{"formula": "the reaction Ir(CH2CHCHCH2)(Cp)* → Ir(Cp)* + CH2CHCHCH2* on Ir(111) precovered with 5.6 NH per nm²", "case": "1.61 nm² cell", "xc": "rev-vdW-DF2", "remark": "this method missed its lab check on clean surfaces' barriers; the layer has a lower arrangement that the search missed; counts from the reactant's rearranged layer; the top may be too high, as its layer is in a higher form than the reactant's; the search may have missed a lower arrangement of the layer; DFT didn't follow the whole path", "saddle-point energy with respect to the gaseous reactant [eV]": 1.40}
{"formula": "H-elimination step cyclo[CH2CH2CH2CH2CH2CH2]* → cyclo[CH2CH2CH2CH2CH2CH]* + H* on an Pt(111) slab", "xc": "RPBE//rev-vdW-DF2", "saddle-point energy with respect to the gaseous reactant [eV]": 1.25}
{"formula": "surface reaction H2O2_ads → OOH_ads + H_ads on Mo(110) with 1.8 × 10¹⁴ cm⁻² of preadsorbed CH2CHCHCH2", "case": "A = 1.12 nm²", "xc": "optB88-vdW//rev-vdW-DF2", "remark": "the same calculation in rev-vdW-DF2 missed its lab check on clean surfaces' barriers; the layer has a lower arrangement that the search missed; only an estimate, as no saddle converged; a reactant or product has no intact minimum", "saddle-point energy with respect to the gaseous reactant [eV]": -0.52}
{"formula": "H loss from SiH4* to give SiH3* and H* on the Si-terminated (112) facet of tetragonal-phase MoSi2 already carrying 4.8 Cl adatoms per nm²", "case": "A = 1.24 nm²", "xc": "rev-vdW-DF2", "remark": "this method missed its lab check on clean surfaces' barriers; the saddle has no imaginary mode on a rigid slab; any barrier to entering the layer is left out", "saddle-point energy with respect to the gaseous reactant [eV]": 0.01}
{"formula": "the reaction Ru(acac)3* → Ru(acac)2* + acac* on Ru(10-15) precovered with 4.1 CH3 per nm²", "case": "1.69 nm² cell, acac: acetylacetonate", "xc": "rev-vdW-DF2", "remark": "this method missed its lab check on clean surfaces' barriers; any barrier to entering the layer is left out", "saddle-point energy with respect to the gaseous reactant [eV]": -3.00}
{"formula": "reaction Co(tmeda)Cl2* → Co(tmeda)Cl* + Cl* on Si-terminated CoSi2(111) precovered with 2.7 N(CH3)2 per nm²", "case": "1.49 nm² cell, tmeda: tetramethylethylenediamine", "xc": "RPBE//rev-vdW-DF2", "remark": "only an estimate, as no saddle converged", "saddle-point energy with respect to the gaseous reactant [eV]": 1.09}
{"formula": "reaction Rh(CH2CHCH2)(CO)2* → Rh(CO)2* + CH2CHCH2* on Si-terminated MnP-type RhSi(011) (axes b < a < c) precovered with 7.6 Cl per nm²", "case": "A = 1.58 nm²", "xc": "optB88-vdW//rev-vdW-DF2", "remark": "the same calculation in rev-vdW-DF2 missed its lab check on clean surfaces' barriers; the barrier may be too high, as the path starts above the reactants' lowest state; the layer rearranges into a higher form than its reference, and a lower one may exist", "saddle-point energy with respect to the gaseous reactant [eV]": -0.47, "ΔE_a,app (covered − clean), with gas-phase reference states [eV]": 2.21}
{"formula": "the reaction SiH3CH3* → CH3* + SiH3* on Ni-terminated δ-Ni2Si(100) (axes b < a < c) precovered with 2.9 CH2CHCH2 per nm²", "case": "1.05 nm² cell", "xc": "rev-vdW-DF2", "remark": "this method missed its lab check on clean surfaces' barriers; the barrier may be too high, as the path starts above the reactants' lowest state; the layer rearranges into a higher form than its reference, and a lower one may exist; an earlier saddle may be higher", "saddle-point energy with respect to the gaseous reactant [eV]": -0.02}
{"formula": "the reaction ScCp3* → Sc(cyclo[CCHCHCHCH])Cp2* + H* on Al/Sc-terminated Al3Sc(111) precovered with 15.3 Al per nm²", "case": "2.03 nm² cell", "xc": "RPBE//rev-vdW-DF2", "remark": "the barrier may be too high, as the path starts above the reactants' lowest state; the surface itself rearranges; a lower path, on which other bonds change too, may exist; the barrier may be too low, as DFT didn't follow the whole path", "saddle-point energy with respect to the gaseous reactant [eV]": 1.35, "ΔE_a,app (covered − clean), with gas-phase reference states [eV]": 0.41}
{"formula": "Al(C2H5)3_ad → Al(C2H5)2_ad + C2H5_ad on Br-precovered Al3Ta(110) (Al-term., 5.7 Br_ad/nm²)", "case": "A = 1.4 nm²", "xc": "rev-vdW-DF2", "remark": "this method missed its lab check on clean surfaces' barriers; the barrier may be far too high, as the path may not begin at the reactant's lowest pose; the layer rearranges into a higher form than its reference, and a lower one may exist; any barrier to entering the layer is left out; only an estimate, as no saddle converged", "saddle-point energy with respect to the gaseous reactant [eV]": -0.78}
{"formula": "the reaction NiCp(NO)* → Ni(cyclo[CCHCHCHCH])(NO)* + H* on Ni/Si-terminated NiSi(111) precovered with 2.6 Si per nm²", "case": "1.16 nm² cell", "xc": "RPBE//rev-vdW-DF2", "saddle-point energy with respect to the gaseous reactant [eV]": 1.02}
{"formula": "Ta(CH3)3Cl2_ad → Ta(CH3)2Cl2_ad + CH3_ad on I-precovered TaSi2(10-12) (Si-term., 6.5 I_ad/nm²)", "case": "A = 1.53 nm²", "xc": "r2SCAN+rVV10//rev-vdW-DF2", "remark": "the same calculation in rev-vdW-DF2 missed its lab check on clean surfaces' barriers; the surface itself rearranges; the layer rearranges into a higher form than its reference, and a lower one may exist; the search may have missed a lower arrangement of the layer; only an estimate, as no saddle converged", "saddle-point energy with respect to the gaseous reactant [eV]": 1.28}
{"formula": "elementary step Co(CH2CHCH2)(CO)3* → Co(CH2CHCH)(CO)3* + H* on CoSi(100) (Co/Si termination, N(CH3)2 precoverage 2.6 nm⁻²)", "case": "A = 1.56 nm²", "xc": "rev-vdW-DF2", "remark": "this method missed its lab check on clean surfaces' barriers", "saddle-point energy with respect to the gaseous reactant [eV]": -1.22, "ΔE_a,app (covered − clean), with gas-phase reference states [eV]": 0.23}
{"formula": "Cl loss from WCl6* to give WCl5* and Cl* on the Si-terminated (112) facet of tetragonal-phase WSi2 already carrying 4.8 I adatoms per nm²", "case": "A = 1.24 nm²", "xc": "r2SCAN+rVV10//rev-vdW-DF2", "remark": "the same calculation in rev-vdW-DF2 missed its lab check on clean surfaces' barriers; the saddle has no imaginary mode on a rigid slab; the layer rearranges into a higher form than its reference, and a lower one may exist", "saddle-point energy with respect to the gaseous reactant [eV]": -0.39}
{"formula": "the reaction Rh(EtCp)(chd)* → Rh(EtCp)* + chd* on Rh(211) precovered with 11.2 H per nm²", "case": "1.78 nm² cell, chd: 1,3-cyclohexadiene", "xc": "rev-vdW-DF2", "remark": "this method missed its lab check on clean surfaces' barriers", "saddle-point energy with respect to the gaseous reactant [eV]": -2.76, "ΔE_a,app (covered − clean), with gas-phase reference states [eV]": 0.73}
{"formula": "dissociation of AlH(CH3)2* into AlH(CH3)* and CH3* on the Al-terminated RuAl(100) slab precovered by CO at 11.2 per nm²", "case": "A = 1.07 nm²", "xc": "optB88-vdW//rev-vdW-DF2", "remark": "the same calculation in rev-vdW-DF2 missed its lab check on clean surfaces' barriers; the layer rearranges into a higher form than its reference, and a lower one may exist; the barrier may be too low, as DFT didn't follow the whole path", "saddle-point energy with respect to the gaseous reactant [eV]": 1.68}
{"formula": "dissociation of adsorbed SiH2I2 into adsorbed SiHI2 and adsorbed H on the Si-terminated (011) surface of PtSi (b < a < c setting) precovered with 17.7 Pt per nm²", "case": "A = 1.58 nm²", "xc": "RPBE//rev-vdW-DF2", "remark": "the saddle is mainly another motion than the bond's breaking", "saddle-point energy with respect to the gaseous reactant [eV]": 0.03, "ΔE_a,app (covered − clean), with gas-phase reference states [eV]": -0.73}
{"formula": "SiHCl3(ads) → SiCl3(ads) + H(ads) on NbSi2(10-12) (Si termination, I precoverage 5.2 nm⁻²)", "case": "A = 1.53 nm²", "xc": "rev-vdW-DF2", "remark": "this method missed its lab check on clean surfaces' barriers", "saddle-point energy with respect to the gaseous reactant [eV]": 0.37}
{"formula": "dissociation of adsorbed AlI3 into adsorbed AlI2 and I on Al/Rh-terminated RhAl(110) with 11.9 preadsorbed F atoms per nm²", "case": "A = 1.01 nm²", "xc": "rev-vdW-DF2", "remark": "this method missed its lab check on clean surfaces' barriers; the layer has a lower arrangement that the search missed; the saddle has no imaginary mode on a rigid slab; the surface itself rearranges; counts from the reactant's rearranged layer; may include a further rebuilding of the surface; any barrier to entering the layer is left out", "saddle-point energy with respect to the gaseous reactant [eV]": -2.51}
{"formula": "reaction Al(N(CH3)2)3* → Al(N(CH3)2)2* + N(CH3)2* on Al/Ni-terminated NiAl(110) precovered with 1.2 iPr-dad per nm²", "case": "1.64 nm² cell, iPr-dad: 1,4-diisopropyl-1,4-diazabutadiene", "xc": "r2SCAN+rVV10//rev-vdW-DF2", "remark": "the same calculation in rev-vdW-DF2 missed its lab check on clean surfaces' barriers; any barrier to entering the layer is left out", "saddle-point energy with respect to the gaseous reactant [eV]": -1.46}
{"formula": "reaction AlH3(N(CH3)3)* → AlH3* + N(CH3)3* on Al-terminated θ-CuAl2(001) precovered with 21.9 Cu per nm²", "case": "A = 1.46 nm²", "xc": "rev-vdW-DF2", "remark": "this method missed its lab check on clean surfaces' barriers; the layer has a lower arrangement that the search missed; the surface itself rearranges; counts from the reactant's rearranged layer; the layer is metastable", "saddle-point energy with respect to the gaseous reactant [eV]": -1.77, "ΔE_a,app (covered − clean), with gas-phase reference states [eV]": -0.84}